According to rev-vdW-DF2, the band of the skeletal bend at C bonded to three C and Ru (mixed with the skeletal bend at Ru bonded to five C and two O; the 4th highest in wavenumber of 4 such; one mode per cell) at the reacting site after the step O-H* + Ru(EtCp)(dmpd) → O-Ru(dmpd)* + EtCpH (dmpd = 2,4-dimethylpentadienyl) on α-cristobalite SiO2(101) with 4.9 single silanols per nm² (1.6 nm² cell) (remark: such values missed their lab check in r2SCAN+rVV10; the product may have lower forms) has a harm. freq. of 423 cm^-1.